Zr3Ni8Au in P3m1 by DFT-r2SCAN => bulk modulus of elasticity 187 GPa
RbBaTaS4 in Pnma by r2SCAN+rVV10 => mean atomic volume 29 A^3/atom
MgCrN2 in P6_3/mmc by DFT-r2SCAN => elastic stiffness constant C11 453 GPa, elastic stiffness constant C12 72.8 GPa, elastic stiffness constant C13 71.2 GPa, elastic stiffness constant C33 576 GPa, elastic stiffness constant C44 185 GPa
YPt2In5 in Immm by DFT-r2SCAN => n(Y 4d) per atom summed over filled states 1.8, barycentre of the filled part of the Y 4d band referenced to the Fermi energy -2.54 eV, n(Pt 5d) per atom summed over filled states 9.0, barycentre of the filled part of the Pt 5d band referenced to the Fermi energy -3.61 eV, n(In 5s) per atom summed over filled states 1.0, barycentre of the filled part of the In 5s band referenced to the Fermi energy -6.14 eV
BaCa2Zr2O7 in Imm2 by DFT-r2SCAN => average electron effective mass 0.71 m_e
ScNi2B2 in I4/mmm by DFT-r2SCAN => net magnetic moment μ 0.1 Bohr magnetons per atom
Cs2ThPuS4 in P2/m by r2SCAN+rVV10 => net magnetic moment μ 0.0 Bohr magnetons per atom
YMgSi2 in I4_1/amd by DFT-r2SCAN => mean atomic volume 20 A^3/atom
Ti5Fe6Al in Immm by DFT-r2SCAN => elastic stiffness constant C11 353 GPa, elastic stiffness constant C12 107 GPa, elastic stiffness constant C13 161 GPa, elastic stiffness constant C22 409 GPa, elastic stiffness constant C23 105 GPa, elastic stiffness constant C33 354 GPa
BiNiO3 (bismuth nickelate) in R-3 by r2SCAN+U => net magnetic moment μ 0.2 Bohr magnetons per atom
Zr6RuSe2 in P-62m by DFT-r2SCAN => Drude plasma frequency 3.50 eV, r.m.s. Fermi speed 3.68 ×10⁵ m/s, interconnect figure of merit ρλ 15.9 ×10⁻¹⁶ Ω m², lowest plasma frequency ωp 2.28 eV, max. plasma freq. 5.13 eV, product of bulk resistivity and mean free path (ρ0λ) along the optimal axis 7.68 ×10⁻¹⁶ Ω m²
IrSbBr6 in C2 by DFT-r2SCAN => non-SOC r2SCAN band gap 1.46 eV